DFT results

With HSE06 on r2SCAN+rVV10 geometries, we obtain for a 5-layer stack of MoS2 in AbA CaC AbA BcB CaC stacking (sites lettered from the bottom, anions in capitals) (remark: not checked against measurements) a mean electrostatic potential at the atomic positions in layer 2 referenced to that in layer 1 (bottom layer counted first) of 56.2 mV, a mean electrostatic potential at the atomic positions in layer 3 referenced to that in layer 2 (bottom layer counted first) of -50.6 mV, a mean electrostatic potential at the atomic positions in layer 4 referenced to that in layer 3 (bottom layer counted first) of -51.8 mV and a mean electrostatic potential at the atomic positions in layer 5 referenced to that in layer 4 (bottom layer counted first) of -57.0 mV.
With a mean-field microkinetic model on r2SCAN+rVV10//rev-vdW-DF2 (worse than guessing on published processes), we obtain for thermal-mode ALD Rh on Rh(111) (precursor: RhCl3, co-reactant: (CH3)2NNH2) (doses: 10 Pa for 2 s then 100 Pa for 10 s, with 5 s purges) (remark: this model missed its lab check; the slab's lower magnetic state isn't used; no growth of Rh; that may be false, as this functional puts deposition too far uphill) a net Rh deposition per ALD cycle at 100 °C of 0.00 atoms/nm².